Simulation summary

Sr2ZnO3 (space group Pnma) by r2SCAN meta-GGA -> electron effective mass 0.35 m₀
Ca₂NiSbO₆ (space group P1̄, No. 2) by r2SCAN+U -> electron effective mass 4.00 m₀
Rb₃Al₂H₉ (space group P6₃/mmc, No. 194) by r2SCAN meta-GGA -> electron effective mass 0.55 m₀
(NO)(SO₃Cl) (space group P2₁/c, No. 14) by r2SCAN+rVV10 -> electron effective mass 15.00 m₀
BaTe2 (space group I4/mcm) by r2SCAN+rVV10 -> electron effective mass 0.46 m₀
defect zinc-blende Si₃P₄ by r2SCAN meta-GGA -> electron effective mass 0.47 m₀
CsCdScF₆ (space group Imma, No. 74) by r2SCAN meta-GGA -> electron effective mass 0.63 m₀
Rb₂SnSeS₂ (space group C2/m, No. 12) by r2SCAN+rVV10 -> electron effective mass 0.47 m₀
BaI₂·2H₂O (space group C2/c, No. 15) by r2SCAN meta-GGA -> electron effective mass 0.31 m₀
Zn₄B₆O₁₃ (space group I4̄3m, No. 217) by r2SCAN meta-GGA -> electron effective mass 0.66 m₀
NaCl-type terbium mononitride by r2SCAN meta-GGA -> electron effective mass 0.17 m₀
LiSr₃IrO₆ (space group C2/c, No. 15) by r2SCAN meta-GGA -> electron effective mass 19.00 m₀
In₂Nb₃F₉ (space group C2/m, No. 12) by r2SCAN meta-GGA -> electron effective mass 22.00 m₀
ordered Na₀.₇₅Li₀.₂₅Br (space group Cmmm, No. 65) by r2SCAN+rVV10 -> electron effective mass 0.34 m₀
Rb₂ReBr₂Cl₄ (space group I4/mmm, No. 139) by r2SCAN+rVV10 -> electron effective mass 2.60 m₀
KCo2PdBr8 (space group P-1) by r2SCAN+U+rVV10 -> electron effective mass 8.10 m₀
Mn3SBr7 (space group P3) by r2SCAN+U+rVV10 -> electron effective mass 2.60 m₀
CsNa₂BiCl₆ (space group R3, No. 146) by r2SCAN+rVV10 -> electron effective mass 1.20 m₀
Cs₂SiH₄F₂ (space group C2/m, No. 12) by r2SCAN meta-GGA -> electron effective mass 0.73 m₀
AgNpBr5 (space group C2/c) by r2SCAN+rVV10 -> electron effective mass 18.00 m₀
Rb₄Nb₂Si₈O₂₃ (space group P1̄, No. 2) by r2SCAN meta-GGA -> electron effective mass 21.00 m₀
C11H13N3O3 (space group P21) by r2SCAN+rVV10 -> electron effective mass 13.00 m₀
ordered Hg₀.₂Cd₀.₈Te (space group R3m, No. 160) by r2SCAN+rVV10 -> electron effective mass 0.07 m₀
Pb₂VCl₆ (space group R3̄, No. 148) by r2SCAN+U+rVV10 -> electron effective mass 0.56 m₀